formula & space group & system & functional & remark & energy of cleavage [J m⁻²] \\
\hline
Al2Te5 & C2/m & sheet, 2 layers & PET-OMat-S+D3(BJ) (machine-learned potential) & - & 0.33 \\
HgPF6Br & P1 & sheet, 2 layers & rVV10 & - & 0.62 \\
HfZr$_{3}$S$_{8}$ (hafnium zirconium sulfide) & R-3m & two-dimensional crystal, 2 layers & r²SCAN+D3(BJ) & - & 0.33 \\
cadmium dibromide (CdBr$_{2}$) & P6$_{3}$mc & two-dimensional crystal, 4 layers & HSE06+D3 & - & 0.15 \\
Ga$_{2}$SnI$_{6}$ (gallium tin iodide) & R3 & two-dimensional crystal, 4 layers & r²SCAN+D3(BJ) & - & 0.18 \\
PtSSe & Cm & two-dimensional crystal, 2 layers & HSE06+D3 & - & 0.36 \\
PtSnMoS6 & P312 & sheet, 1 layer & rVV10 & - & 0.40 \\
HfZrPtSe$_{6}$ (hafnium zirconium platinum selenide) & Cm & two-dimensional crystal, 1 layer & r²SCAN+rVV10 & - & 0.32 \\
CaBi$_{2}$S$_{4}$ (calcium bismuth sulfide) & R-3m & two-dimensional crystal, 1 layer & HSE06+D3 & - & 0.22 \\
RhClI$_{2}$ & C2/m & two-dimensional crystal, 2 layers & PET-MAD-S 1.6+D3(BJ) (machine-learned potential) & - & 0.27 \\
GaSF & R3m & two-dimensional crystal, 3 layers & rVV10 & - & 1.02 \\
Hf$_{2}$ZrS$_{2}$Se$_{4}$ & C2/m & two-dimensional crystal, 2 layers & MACE-MPA-0+D3(BJ) (machine-learned potential) & - & 0.45 \\
InGaSeTe & P6$_{3}$mc & two-dimensional crystal, 2 layers & r²SCAN+D3(BJ) & - & 0.27 \\
PtTe2 & P63mc & sheet, 1 layer & rVV10 & - & 0.53 \\
NpOI & P4/nmm & sheet, 2 layers & r²SCAN+D3(BJ) & - & 0.34 \\
TlCl2Br & Cm & sheet, 1 layer & HSE06+D3 & - & 0.12 \\
Te$_{2}$O$_{3}$F$_{2}$ & P-1 & two-dimensional crystal, 1 layer & r²SCAN+rVV10 & - & 0.58 \\
TiMoReS$_{6}$ (titanium molybdenum rhenium sulfide) & Cm & two-dimensional crystal, 2 layers & rVV10 & - & 0.49 \\
BiGaSnTe & R3m & sheet, 2 layers & rVV10 & - & 0.41 \\
HfZrSeTe$_{3}$ & Cm & two-dimensional crystal, 1 layer & rVV10 & - & 0.40 \\
intermetallic Hf$_{3}$TiBi$_{4}$ & Pmmn & two-dimensional crystal, 1 layer & r²SCAN+D3(BJ) & - & 0.54 \\
tin sesquiselenide (Sn$_{2}$Se$_{3}$) & R-3m & two-dimensional crystal, 1 layer & PBEsol+D3(BJ) & - & 0.68 \\
AgCuS$_{6}$ (silver copper sulfide) & C2/m & two-dimensional crystal, 1 layer & rVV10 & doubtful: the cell's symmetry or starting geometry may have kept it from a lower structure & 0.40 \\
HfSn2Se6 & P-31m & sheet, 2 layers & r²SCAN+D3(BJ) & doubtful: two programs disagree under rev-vdW-DF2 & 0.30 \\